DFT results

formula	system	method	remark	reaction energy per molecule (from the uncoated surface and the gas, negative if favourable) [eV]
pristine Cu(111)	ordered monolayer of the thiol C11H24S (R-SH → RS* + ½ H2, R = undecyl), 3.64 molecules per nm², 1 per cell	r²SCAN+rVV10 on rev-vdW-DF2 geometries	not checked against measurements; without the metal adatoms that real thiolates bind	-2.28